Simulation summary

With r²SCAN, we obtain for the magnesium molybdenum oxide Mg₂MoO₄ (Fd3̄m) a largest atomic magnetic moment of 0.99 Bohr magnetons, a spontaneous magnetization of 0.00 T and an E(lowest non-FM order) − E(FM) of -2 meV per magnetic atom.